DFT results

With r2SCAN with HSE06 band edges, we obtain for a niobium-for-aluminum substitution in AlAs8Ga7 (F-43m, cubic) (chemically ordered alloy) (remark: a charge may not be stable) a most positive stable charge of 2 e.

With HSE, we obtain for a rhodium-for-zinc substitution in MgO2Zn (Pmc21, orthorhombic) (chemically ordered alloy) a most positive stable charge of 2 e and a lowest stable charge state of 0.00 e.